[HISS] HfTiMnRh, (110) film, about 9 Å thick, with Cu for the outermost Mn: calculated bandgap energy = 0.0 eV
[HSE06 hybrid DFT] Au3Cu7 (#12), (100) surface, 6.6 Å slab: calculated bandgap energy = 0.0 eV
[HSE06 hybrid DFT] RhNi4Cu4 (#139), (001) surface, 3.5 Å slab: calculated bandgap energy = 0.0 eV
[DFT-LDA] CsCu3STe (#8): calculated bandgap energy = 1.3 eV
[DFT (PBEsol)] Ga2AlNP2 (#119): calculated bandgap energy = 0.6 eV
[HSE06 hybrid DFT] Sc6MnAs2 (P-62m), (10-10) surface, 6.2 Å film: calculated bandgap energy = 0.0 eV
[HSEsol] MgIn2 (#8), (010) surface, 5.0 Å slab: calculated bandgap energy = 0.0 eV
[HSE06 hybrid DFT] Ca2Ni2Zn (#71), (100) surface, 6.1 Å slab: calculated bandgap energy = 0.0 eV
[HISS] Sn4SbP2 (R-3m), (11-20) surface, 10.2 Å film: calculated bandgap energy = 0.0 eV
[SCAN+rVV10] FePt2Ga (#139), (100) surface, 5.8 Å slab: calculated bandgap energy = 0.0 eV
[DFT (PBEsol)] Sc3Ga (#194): calculated bandgap energy = 0.0 eV
[HSEsol] Ta4NbAu (#38): calculated bandgap energy = 0.0 eV
[HSE06 hybrid DFT] B6AlInSb6As2 (Fmm2) (remark: doubtful): calculated bandgap energy = 0.2 eV
[DFT (PBEsol)] MoNi2Zn (P4/mmm), (110) surface, 7.4 Å film: calculated bandgap energy = 0.0 eV
[DFT-LDA] PdN2O6 (#14): calculated bandgap energy = 1.4 eV
[HISS] Mg2ScSn3, (100) film, about 9 Å thick ({110} on the underlying tetragonal axes), with In for the outermost Mg: calculated bandgap energy = 0.0 eV